DFT results

1. monoclinic CsRbTlInO4 in P2/m, #10: WC (remark: doubtful: it includes the strain energy of another functional's geometry) enthalpy of mixing ΔH_mix from the P2/m end members Rb2TlInO4 and Cs2TlInO4 1.012 meV/atom